Formula & System & Theory & Remark & Core-level C 1s binding-energy shift (relative to C bonded to 2 H and 2 C in gaseous Si(nPr)(OMe)3) [eV] \\
\hline
CH$_3$-functionalized a-SiO$_2$ with 4.1 Si-CH$_3$ sites per nm² & C atom (in a molecule with no bond to the surface; bonded to 2 H and 2 C) of intact adsorbed Si(nPr)(OMe)3, θ = 0.69 nm⁻² & PBEsol ΔSCF on r2SCAN+rVV10 geometries & not checked against measurements; one small patch, and a learned potential made the glass & -1.02 \\